{"compound": "anatase-type TiO2 doped with 1 Ti-site Bi and 1 O-site F per 16 formula units", "system": "fully optimized lattice, most stable atomic arrangement found", "method": "PBEsol", "remark": "the same calculation in r2SCAN+rVV10 missed its lab check; the rutile cell can't hold a distortion that may lower it; these methods wrongly put other TiO2 phases below rutile", "ΔE vs. rutile [meV per formula unit]": -59.4}
{"compound": "anatase-type TiO2 doped with 1 Ti-site Pb and 2 O-site F per 16 formula units", "system": "fully optimized lattice, most stable atomic arrangement found", "method": "HSE06 on r²SCAN+rVV10 geometries", "remark": "the same calculation in r2SCAN+rVV10 missed its lab check; the rutile cell can't hold a distortion that may lower it; these methods wrongly put other TiO2 phases below rutile", "ΔE vs. rutile [meV per formula unit]": -170.7}